- Mn2SiO5 in Pnnm: r²SCAN volume 12.0 Å³/atom
- TmPt9Bi2 in P-3m1, #164: r²SCAN volume 17.4 Å³/atom
- Cu2TiO3 in Pccm: r²SCAN computed min. direct gap 1.75 eV
- RuTaO5 in Cc: HSE06 computed bandgap 1.82 eV
- Ra2Ba2O(O2)3 in P2/m, #10: HSE06 computed min. direct gap 3.72 eV
- CsBa2LaPt2Zn2C12 in P-3m1: r2SCAN+rVV10 compression modulus 107 GPa
- half-Heusler ZrPtPb: r2SCAN+rVV10 volume 22.3 Å³/atom
- copper magnesium tin sulfide in I-42m, #121: r2SCAN+rVV10 density 4.07 g/cc, E_hull (compound itself excluded from the hull) 29 meV per atom, cohesion energy 3.95 eV atom⁻¹
- Ir8Pd3Hg3CdGa9 in Pmm2, #25: r²SCAN volume 15.3 Å³/atom
- NbKrF7 in P21/c: DD-RSH-CAM with spin-orbit coupling offset of the lowest direct gap above the band gap calculated with DD-RSH-CAM 0.00 eV
- Li8HgSn11Br32(20-1) slab in C2/m, #12: r²SCAN specific surface energy 0.10 J m⁻²
- KIr2O4 in P2_1/m, #11: r²SCAN ΔEf -1.03 eV atom⁻¹
- SrTh4(AsO4)6 in P1, #1: HSE06 computed bandgap 6.19 eV
- KB4O6 in R-3, #148: r²SCAN density 2.44 g/cc, E_hull (compound itself excluded from the hull) 60 meV per atom, cohesion energy 6.34 eV atom⁻¹
- Ti4GeN2 in Cmcm, #63, isolated Cu impurity: r²SCAN enthalpy of solution of Cu 0.12 eV, solution energy of Cu at the solubility limit 0.12 eV, Cu solute misfit volume ΔV -2.0 Å^3, ΔH_sol(saturation) − ΔH_sol(elemental reference) 0.00 eV
- Cs2MgCl4 in Pnma, #62: r2SCAN+rVV10 compression modulus 15 GPa
- KCo4Ga5 in P4/nmm, #129: r2SCAN+rVV10 density 6.05 g/cc, E_hull (compound itself excluded from the hull) 98 meV per atom, cohesion energy 3.71 eV atom⁻¹, DOS at the Fermi level 0.41 per eV per atom
- K4CaI6 in R-3c, #167: r2SCAN+rVV10 ΔEf -1.73 eV atom⁻¹
- ScZr2N3(10-12) slab in P-3m1, #164: r²SCAN work function 2.02 eV
- CaO in Pm-3m: r2SCAN0 ΔEf -2.73 eV atom⁻¹ [experiment: CaO (cubic, Fm-3m): formation enthalpy -635.1 kJ/mol (298 K)]
- Pb2TiO6 in Pbcn: r2SCAN+rVV10 computed bandgap 1.24 eV
- CsSnTe2 in P-1, #2: r2SCAN+rVV10 density 4.85 g/cc, E_hull (compound itself excluded from the hull) 42 meV per atom, cohesion energy 3.00 eV atom⁻¹
- w-aluminium nitride: G0W0 from r2SCAN computed direct QP gap (G₀W₀+SOC) 6.37 eV, computed minimum direct gap minus fundamental gap from G0W0 with spin-orbit coupling 0.00 eV
- BaCaSi4O10 in P4/ncc, #130: r2SCAN+U ΔSCF, scaled to measurement (remark: in a strongly distorted host) estimated lowest 4f→5d absorption energy of Ce³⁺ 4.01 eV